DFT results

Task: estimate the r2SCAN+rVV10 result for TaCl5 adsorbate on a dried a-SiO2 slab with strained, exposed Si and 1.4 free OH groups/nm² (coverage 0.69 per nm², intact) (remark: one small patch, and a learned potential made the glass; the surface is metastable, as it has a lower form; at best metastable, as a reacted form is lower in r2SCAN+rVV10; a bond of the surface opens).
Answer: shortest Ta_ads–O_surf bond distance 1.98 angstrom, minimum H-bond length, surface O-H···Cl (H···acceptor distance) 2.11 angstrom and largest adsorption-induced change in Ta-Cl bond length 0.135 angstrom

Q: What does r2SCAN+rVV10 give for TaF5 on amorphous Al2O3 with 7.2 OH/nm² (coverage 0.90 per nm², intact) (remark: one small patch, and a learned potential made the glass; the surface is metastable, as it has a lower form; a bond of the surface opens)?
A: The shortest Ta_ads–O_surf bond distance is 2.21 angstrom, the shortest F_ads–Al_surf bond distance is 1.79 angstrom, the minimum H-bond length, surface O-H···F (H···acceptor distance) is 1.96 angstrom and the largest adsorption-induced change in Ta-F bond length is 0.277 angstrom.

Task: estimate the rev-vdW-DF2 result for TaF5 adsorbed on the Ru(0001)(2×2)-O surface with O in hcp hollows at 1/4 ML (coverage 0.99 per nm², intact).
Answer: shortest Ta_ads–O_surf bond distance 2.12 angstrom

Task: estimate the r2SCAN+rVV10 result for TaCl5 adsorbed on the hydroxylated anatase TiO2 (001) surface (4.7 terminal OH nm⁻²) (coverage 0.78 per nm², intact) (remark: the real surface's reconstruction is left out).
Answer: shortest Ta_ads–O_surf bond distance 2.14 angstrom, minimum H-bond length, surface O-H···Cl (H···acceptor distance) 2.39 angstrom and largest adsorption-induced change in Ta-Cl bond length 0.108 angstrom